Calculated properties

- CaCdTaN3 (Cc), carriers: electrons, per-atom: 0.05: r2SCAN superconducting critical temperature T<sub>c</sub> with 0.05 added electrons per atom in r2SCAN 1.9 K, T<sub>c</sub> (anisotropic, r2SCAN, 0.05 e⁻/atom doping) 1.7 K, λ (r2SCAN, electron doping of 0.05 e/atom) 0.55, α²F-weighted log-average phonon energy from r2SCAN with 0.05 excess electrons per atom 12.4 meV
- Mo<sub>2</sub>AsTe<sub>4</sub> (P-3m1): r²SCAN+rVV10 net spin moment 0.00 μB per atom
- K<sub>3</sub>BaCoHf<sub>4</sub>O<sub>12</sub> (P3m1): r²SCAN+rVV10 net spin moment 0.00 μB per atom
- Sc<sub>3</sub>ZrN<sub>4</sub> (Pm-3m): r2SCAN K<sub>0</sub> 229 GPa
- Nb<sub>19</sub>Ge<sub>5</sub> (01-11) surface (P-3): r2SCAN E<sub>vac</sub> − E<sub>F</sub> 3.81 eV
- Li<sub>2</sub>CaO (P4/nmm): r2SCAN mean atomic volume 17.2 Å³ per atom
- Si2ON2 (Imm2), (110) surface: r2SCAN surface energy 2.22 J/m^2
- RhGa<sub>6</sub> (101) surface (Ccce): r2SCAN surface energy 0.72 J/m^2